DFT results

r²SCAN+D4 run on cubic La2O3 in Ia-3 finished: a = 11.352 Å [lab value: a = 11.38 Å (bixbyite type)]